c-boron nitride, Co at the B position (Co_{B}), charge +1, spin 1/2, about Cs symmetry, nucleus: N with 3 B at 1.52 to 1.57 Å and 1 Co at 1.74 Å, 1.74 Å from the atom with the most spin | DD-PBE0 on HSE06 geometries | a_iso(¹⁴N): 8.45 MHz | nitrogen-14 anisotropic hyperfine parameter (A∥ − a)/2: 6.91 MHz | ¹⁴N nuclear quadrupole coupling constant: -0.76 MHz | spin density integrated over the atom's Voronoi cell: 0.093 electrons
wurtzite aluminium nitride, Ni at the Al position (Ni_{Al}), charge -1, spin 1, about Cs symmetry, nucleus: N with 3 Al at 1.85 Å and 1 Ni at 2.03 Å, 2.03 Å from the atom with the most spin | PBEsol on HSE06 geometries | a_iso(¹⁴N): 7.91 MHz | nitrogen-14 anisotropic hyperfine parameter (A∥ − a)/2: 2.92 MHz | ¹⁴N nuclear quadrupole coupling constant: 1.16 MHz | spin density integrated over the atom's Voronoi cell: 0.123 electrons